Calculated properties

ordered Hf0.75Zr0.25O2 in I-42m
functional: PBE0@PBE
calculated width of the largest electronic gap close to EF: 7.152 eV
calculated gap between the highest occupied and lowest unoccupied levels: 7.152 eV

Ga4InAlAs6 in Cm
functional: r2SCAN
E_f: -0.47 eV atom⁻¹